r2SCAN+rVV10 gives the (01-11) RhPt2 surface [P-3m1] a work function of 5.64 eV. r2SCAN gives the (100) Mg6TiO8 surface [Fm-3m] a surface energy of 1.06 J/m². r2SCAN gives Ba2CuReN4 [P21/m] an energy of formation of -0.79 eV per atom. r2SCAN predicts that Na2NiTiO4 [P2/m] has a largest atomic moment of 1.62 μB, a magnetisation of 0.00 T and a lead of parallel spins over the best other order of -7 meV per magnetic atom. LDA gives the (321) Mg5In2Ga surface [I4/mcm] a work function of 3.97 eV. r2SCAN gives the (110) Mn3Fe surface [Pmmm] a surface energy of 1.77 J/m². r2SCAN+U gives Cu2ZnO3 [I-4m2] (temperature: 300) (remark: without scattering by spins) a lattice thermal conductivity in its best direction at 300 K by the Boltzmann equation in r2SCAN+U of 37.37 W/(m K), a mean lattice thermal conductivity with one isotope of each element at 300 K by the Boltzmann equation in r2SCAN+U of 28.96 W/(m K), a lattice thermal conductivity along a at 300 K by the Boltzmann equation in r2SCAN+U of 37.37 W/(m K), a lattice thermal conductivity along b at 300 K by the Boltzmann equation in r2SCAN+U of 37.37 W/(m K) and a lattice thermal conductivity along c at 300 K by the Boltzmann equation in r2SCAN+U of 8.60 W/(m K). r2SCAN+D4 gives the (11-26) Li2S surface [P63/mmc] an ionization potential of 4.57 eV. r2SCAN gives the (10-13) C14 Ta2Ni3Si surface a surface energy of 2.79 J/m². r2SCAN+rVV10 predicts that CuAlTeSe [P2221] has a theoretical band gap of 0.87 eV. r2SCAN gives Ti3Po2O10 [P1] a shear modulus of 40 GPa and a Young's modulus of 103 GPa. r2SCAN+rVV10 gives the (01-11) W5Mo surface [P-3m1] a work function of 4.32 eV.